First-principles data

wurtzite aluminum nitride, complex formed by oxygen substituting for nitrogen and an aluminum-site vacancy, charge -1, spin 1/2, about C1 symmetry, nucleus: Al with 4 N at 1.86 to 1.89 Å, 1.86 Å from the atom with the most spin
functional: HSE06
e²qQ/h of ²⁷Al: 2.78 MHz
asymmetry parameter of the electric-field-gradient (EFG) tensor: 0.74
∫(ρ↑ − ρ↓) dV over the atom's Voronoi cell: 0.001 electrons
s-projected spin magnetization within the atom's PAW sphere: -0.003 electrons
integrated p spin density inside the atomic PAW sphere: -0.005 electrons
d-projected spin magnetization within the atom's PAW sphere: 0.005 electrons

α-aluminum oxide, antimony substituting for aluminum, charge +1, spin 1/2, about C3 symmetry, nucleus: Al with 6 O at 1.81 to 1.98 Å, 2.93 Å from the atom with the most spin, mean of 3 alike
functional: HSE06
remark: this charge is never the stable one
e²qQ/h of ²⁷Al: -3.65 MHz
asymmetry parameter of the electric-field-gradient (EFG) tensor: 0.40
∫(ρ↑ − ρ↓) dV over the atom's Voronoi cell: -0.001 electrons
integrated p spin density inside the atomic PAW sphere: -0.001 electrons

beta-Si3N4 (P63/m), Al on Si's site next to a vacancy of N, charge +1, spin 1/2, on the N site with 3 Si at a mean 1.73 Å, about Cs symmetry, nucleus: Al with 3 N at 1.77 Å, part of the defect, 3.46 Å from the atom with the most spin
functional: PBEsol on HSE06 geometries
remark: this charge is never the stable one
e²qQ/h of ²⁷Al: 29.0 MHz
∫(ρ↑ − ρ↓) dV over the atom's Voronoi cell: 0.085 electrons

InGaZnO4 (P2/m), Al on Ga's site next to interstitial O, Ga and Zn ordered in rows, charge +1, spin 1/2, about Cs symmetry, nucleus: Al with 5 O at 1.81 to 1.95 Å, part of the defect, 1.95 Å from the atom with the most spin
functional: PBEsol on HSE06 geometries
e²qQ/h of ²⁷Al: 0.84 MHz
∫(ρ↑ − ρ↓) dV over the atom's Voronoi cell: -0.001 electrons